{"compound": "Na2NiBiF7", "space_group": "Ima2", "method": "PBE+U", "formation energy [eV/atom]": -2.75}
{"compound": "Au2HgSn", "space_group": "P-6m2", "system": "2 GPa", "method": "LDA", "density of states within about 0.4 eV of the Fermi level [states/eV per atom]": 0.350}